DFT results

C10H12P2O4 (P-1); r2SCAN+D4; calculated smallest direct gap: 4.037 eV